Computed values

r²SCAN+rVV10 run on aminated (001) facet of monoclinic HfO2 with bridge sites occupied by NH2 at 3.8 groups/nm² and OH at 3.8 groups/nm², MoF6 adsorbed, 1.06 nm² supercell (remark: includes a surface proton's move; the slab has a lower form) finished: shortest molybdenum–oxygen distance, from the molecule to the surface = 1.85 Å, shortest fluorine–hafnium distance, from the molecule to the surface = 2.15 Å, shortest fluorine–hydrogen distance, from the molecule to the surface = 1.75 Å, max. Δd/d0 of the molecule's Mo-F bonds on adsorption = 16 %, net Bader charge on the adsorbed molecule = -0.57 e
optB88-vdW//r²SCAN+rVV10 run on bare TiN(100), reaction C4H10O3P* + H2 → BuPO3H2 + H* at a full inhibitor layer of butylphosphonic acid (bound by BuPO3H2 → PC4H10O3* + ½ H2; 5.6 per nm²), 1.78 nm² cell (remark: r2SCAN+rVV10 missed its lab check on layers' densities and losses; a higher saddle may lie on the way) finished: ΔE‡ relative to the separated reactants = 2.65 eV, largest step barrier relative to a minimum on the path = 1.43 eV